## wurtzite GaN (space group P63mc), Fe on Ga's site next to Mg on Ga's site, charge -1, Cs symmetry, local vibrational mode: the 2nd highest of 3, in a phonon gap
r2SCAN results
fraction of the mode's kinetic energy localized on the defect's Mg atom: 0.43
largest single-atom fractional contribution to the kinetic energy of the mode among 4 nearby gallium atoms: 0.07
squared amplitude of the normalised mass-weighted eigenvector on a nearby Ga atom (2nd largest value among 4 such atoms): 0.07
kinetic energy distribution (KED) fraction for one iron atom in the vicinity of the defect: 0.06
mode kinetic energy fraction on N at 2.04 Å from the defect's Mg: 0.03
fractional contribution of a nearby gallium atom to the kinetic energy of the mode (3rd highest of 4 such contributions): 0.03